Simulation summary

Q: What does AM05 give for tetragonal IrNiCu4 in P4/mmm?
A: The density of states within about 0.4 eV of the Fermi level is 0.842 states/eV per atom.

Q: What does DFT (PBEsol) give for monoclinic Pd4InGaAl4 in C2/m?
A: The density of states within about 0.4 eV of the Fermi level is 0.258 states/eV per atom, the shear modulus (Hill average) is 58.53 GPa, the Young's modulus (Hill average) is 153.3 GPa, the highest zone-centre vibration of the computed cell is 333.6 cm⁻¹, the energy of mixing from Pd2GaAl2 and Pd2InAl2 in the P-3m1 structure is 3.796 meV/atom and the Poisson's ratio (Hill average) is 0.309.

Task: estimate the r2SCAN+D3(BJ) result for monoclinic Cd3Al3Sb3SO2 in Cm.
Answer: density of states within about 0.4 eV of the Fermi level 0.113 states/eV per atom

Q: What does DFT (PBEsol) give for monoclinic Ca2VNi2 in C2/m?
A: The density of states within about 0.4 eV of the Fermi level is 0.921 states/eV per atom, the shear modulus (Hill average) is 29.47 GPa, the Young's modulus (Hill average) is 77.18 GPa, the highest zone-centre vibration of the computed cell is 248.2 cm⁻¹, the largest spin moment on one atom is 1.576 μB and the Poisson's ratio (Hill average) is 0.309.

Q: What does DFT-LDA give for tetragonal MnNi4 in I4/m?
A: The density of states within about 0.4 eV of the Fermi level is 1.604 states/eV per atom, the spin polarisation near the Fermi level is -4.67 % and the largest spin moment on one atom is 2.800 μB.
In the lab, Ni0.8Mn0.2 (alloy) shows an ordered moment of 0.98 μB (for Mn, 96 K, in 20 kOe field, neutron diffuse scattering).

Q: What does SOGGA give for Ta2NbIrNi2 in I4mm?
A: The density of states within about 0.4 eV of the Fermi level is 0.901 states/eV per atom and the energy of mixing from Nb3IrNi2 and Ta3IrNi2 in the P4/mmm structure is -1.566 meV/atom.

Q: What does vdW-DF-cx give for monoclinic HfSnS2Se2 in Cm?
A: The density of states within about 0.4 eV of the Fermi level is 0.237 states/eV per atom.

Q: What does hybrid DFT (HSE06) give for Mo2RuIr5Al4 in I4/mmm (-1.6% uniaxial strain along [100])?
A: The density of states within about 0.4 eV of the Fermi level is 0.206 states/eV per atom, the energy relative to the unstrained cell is 4.379 meV/atom and the uniaxial stress, positive in tension is -6.411 GPa.

Q: What does HISS+SOC give for monoclinic La3Bi6SbAs2 in C2/m ((010) in-plane biaxial strain of +0.5%)?
A: The density of states within about 0.4 eV of the Fermi level is 0.504 states/eV per atom.

Task: estimate the SCAN result for Sc2TiInN in P4/mmm.
Answer: density of states within about 0.4 eV of the Fermi level 0.694 states/eV per atom

Q: What does hybrid DFT (HSE06) give for orthorhombic LiCaZn4Ga2Al2 in C222?
A: The density of states within about 0.4 eV of the Fermi level is 0.296 states/eV per atom and the highest zone-centre vibration of the computed cell is 285.5 cm⁻¹.

Task: estimate the DFT (PBEsol) result for tetragonal V2Ni4AlGa5 in I4/mmm.
Answer: density of states within about 0.4 eV of the Fermi level 0.518 states/eV per atom, shear modulus (Hill average) 70.40 GPa, Young's modulus (Hill average) 185.9 GPa, highest zone-centre vibration of the computed cell 334.0 cm⁻¹, energy of mixing from VNi2Al3 and VNi2Ga3 in the P4/mmm structure -17.51 meV/atom and Poisson's ratio (Hill average) 0.320